* 4H-SiC (P63mc), Cl on C's site next to Ga on Si's site, 4H polytype, charge +2, on the C site with 4 Si at 1.89 Å and the Si site with 4 C at 1.89 to 1.90 Å, atom: Cl with 3 Si at 2.25 to 2.32 Å and 1 Ga at 2.37 Å, part of the defect: PBEsol ΔSCF on r²SCAN geometries (remark: such values missed their lab check, which had only other elements) Cl 2p XPS chemical shift vs. Cl on the C site (q = +3) -0.52 eV